Task: estimate the TASK result for an O vacancy near the interface of monoclinic HfO₂(001) on amorphous SiO₂ (0.5 Å into the monoclinic HfO2 from interface 2, at a site bonded to 2 Hf + 1 Si) (remark: one site in one model; shallow levels aren't counted; includes a wider rearrangement of the stack).
Answer: lowest-formation-energy charge state at the VBM of monoclinic HfO₂ 2 e and most stable charge state with the Fermi level at the conduction-band minimum of monoclinic HfO₂ -2 e